{"formula": "amorphous In-Zn-O with In:Zn = 1:2", "case": "O atom (bonded to 2 In and 2 Zn at 1.95 to 2.21 Å), non-defective cell, melt-quench realization 3", "xc": "DFT (r2SCAN)", "remark": "such values missed their lab check; a learned potential made the glass", "quadrupole coupling C_Q of ¹⁷O [MHz]": -1.43, "field-gradient asymmetry η": 0.71}
{"formula": "Pca2_1 HfO₂ (111) slab in vacuum (6 cation layers)", "case": "polar axis c, with 1 × (OH⁻ added on the positive face and H⁺ added on the negative face), doped with 1 Si for Hf per 45 Å² cell, dopants in the outermost cation layer at the polarization's positive face", "xc": "r2SCAN on r2SCAN+rVV10 geometries", "remark": "not checked against measurements; sensitive to the arrangement of H", "change on doping in the vacuum-level step (polarization's positive face minus polarization's negative face) [eV]": -0.28}
{"formula": "wet-chemical oxidation of the Si-H bond in a Si(GeH₃)₃-H cluster representing SiGe by aqueous ClO⁻", "case": "reactants plus 3 explicit H2O, etchant conc. 1 M, multistep oxidative route", "xc": "ωB97M-V/C-PCM//B3LYP-D4", "remark": "this method missed its lab check; the change with temperature is unreliable; only the oxidant's O transfer was searched, and its Cl transfer may be much faster", "log10 of the Eyring rate per bond in s⁻¹ (80 °C, 1 mol/L of etchant)": -2.3}
{"formula": "LiF(100)", "case": "ligand transfer F* + Zn(acac)2 → acac* + ZnF(acac), which hands acac to a top Li atom (originally bonded to 5 F), 1.18 nm² cell", "xc": "rev-vdW-DF2//r2SCAN+rVV10", "remark": "r2SCAN+rVV10 missed its lab check on barriers; a higher saddle may lie on the way; crowded by its periodic images; no saddle was found; the ligand ends on another atom", "activation barrier (from the adsorbed state) [eV]": 2.31, "overall barrier (largest rise from any state to a later one, desorption included) [eV]": 2.31}
{"formula": "α-quartz SiO₂", "case": "Li–Mg defect pair (Liᵢ–Mg_Si), charge +1, spin 1, about C2 symmetry, nucleus: Si with 4 O at 1.60 to 1.64 Å, 3.3 Å from the atom with the most spin, mean of 2 alike", "xc": "DD-PBE0 on HSE06 geometries", "remark": "the ground state is unsure", "net spin on the atom (in its Voronoi cell) [electrons]": -0.001}
{"formula": "uncovered (110) face of tungsten", "case": "band of the bend of CH bonded to two C and W (mixed with the C-C stretch of CH bonded to two C and W; the highest in wavenumber of 7 such; 3 modes per cell) at the reacting site after the step aniline → NHPh* + H* (aniline dissociates at a bond to H), 1.1 nm² surface cell", "xc": "DFT-PBEsol", "remark": "such values missed their lab check in r2SCAN+rVV10; the product may have lower forms", "harmonic wavenumber (intensity-weighted mean) [cm-1]": 1295}
{"formula": "Al2SbAs", "sg": "P-4m2", "case": "Br on Sb's site, an ordered alloy, with the pure elements as reservoirs", "xc": "hybrid DFT (HSE06)", "remark": "not checked against measurements", "formation energy with Fermi level in mid gap [eV]": 0.69, "most stable charge with Fermi level in mid gap [e]": 2, "formation energy with Fermi level at valence band top (charge +2) [eV]": -0.66, "formation energy with Fermi level at valence band top (charge 0) [eV]": 0.98}
{"formula": "clean tetragonal SrTiO₃(001) with SrO as the outermost layer", "case": "etch step ClF3(g) → ClF2 (on 3 Sr) + F (on 2 Sr) (ClF3 breaking its Cl-F bond), 1.21 nm² supercell", "xc": "r2SCAN+rVV10", "zero-point correction to the reaction energy (from the separated reactants to the product) [eV]": -0.02}
{"formula": "monoclinic HfO₂", "sg": "P2₁/c, #14", "case": "Zr–Ta defect pair (Zr_Hf–Ta_Hf), charge 0, spin 1/2, about C1 symmetry, nucleus: Zr with 7 O at 2.04 to 2.28 Å, part of the defect, 3.4 Å from the atom with the most spin", "xc": "hybrid DFT (HSE06)", "net spin on the atom (in its Voronoi cell) [electrons]": 0.017, "net s spin on the atom (in its PAW sphere) [electrons]": 0.001, "net d spin on the atom (in its PAW sphere) [electrons]": 0.012}
{"formula": "cerium-doped GeO₂ in the rutile (P42/mnm) structure (Ce on 6.25% of Ge sites, 2.2×10²¹ Ce atoms per cm³)", "case": "neutral dopants in periodic images, cell of undoped host at r2SCAN, D2h, no SOC", "xc": "TASK on r2SCAN geometries", "remark": "the same calculation in HSE06 missed its lab check; another form is close in energy, and other methods may prefer it; other states lie between the host-like edges", "computed change in the band gap on doping (between the host-like band edges) [eV]": 0.358}
{"formula": "Y/V co-substituted Pca2₁ HfO₂ (Y on 6.25% of cation sites, V on 6.25% of cation sites)", "case": "zero pressure, single Hf₂₈Y₂V₂O₆₄ SQS realization, lowest switching path found with all atoms free to move independently, 32 f.u.", "xc": "r2SCAN+rVV10", "remark": "the saddle is unconfirmed", "volume per cation site (at the transition state) [Å³]": 33.63, "computed band gap (at the transition state) [eV]": 2.37}
{"formula": "HfN", "sg": "Fm3̄m, #225", "case": "molybdenum on a hafnium site at a coherent twin boundary on (111) passing through the cation plane", "xc": "DFT (r2SCAN)", "Bader charge of Mo (on the site nearest the fault plane) [e]": 0.95, "distance from Mo to its nearest atom (on the site nearest the fault plane) [Å]": 2.30, "Bader charge of Mo (far from the fault) [e]": 1.00, "distance from Mo to its nearest atom (far from the fault) [Å]": 2.31, "relaxation volume (far from the fault) [Å³]": -2.2}
{"formula": "baddeleyite (ZrO₂)", "case": "Co atom occupying a Zr lattice site (Co_Zr), charge -1, spin 2, about C1 symmetry, nucleus: O with 1 Co at 2.01 Å and 2 Zr at 2.03 to 2.04 Å, 2.01 Å from the atom with the most spin", "xc": "hybrid DFT (HSE06)", "isotropic ¹⁷O hyperfine coupling a [MHz]": -14.6, "axial ¹⁷O hyperfine coupling b (A∥ = a + 2b) [MHz]": -5.90, "quadrupole coupling eQVzz/h of ¹⁷O [MHz]": -1.97, "field-gradient asymmetry η": 0.71, "net spin on the atom (in its Voronoi cell) [electrons]": 0.141, "net s spin on the atom (in its PAW sphere) [electrons]": 0.008}
{"formula": "clean Al(111) single-crystal surface", "case": "ordered monolayer of the phosphonic acid C4H11O3P (R-PO(OH)2 → RPO3* + H2, R = butyl), molecules packed at 4.84 per nm², 1 to a cell", "xc": "rev-vdW-DF2", "remark": "this kind of calculation missed its lab check; the molecules pull a cation off the surface, and may etch it", "monolayer thickness (from the uncoated surface's top atom to the molecules', not counting H) [Å]": 8.1}
{"formula": "amorphous oxide with a metal composition of In:Ga:Zn = 3:1:1", "case": "In atom (bonded to 5 O at 2.14 to 2.20 Å), non-defective cell, melt-quench realization 5", "xc": "DFT (r2SCAN)", "remark": "such values missed their lab check, which had only other elements; a learned potential made the glass", "quadrupole coupling C_Q of ¹¹⁵In [MHz]": 205, "field-gradient asymmetry η": 0.22}
{"formula": "the reaction Pt(CH3)2(CO)2* + O* → Pt(CH2)(CH3)(CO)2* + OH* on Pt(111)", "xc": "RPBE//rev-vdW-DF2", "activation barrier from the separately adsorbed reactants [eV]": 1.77}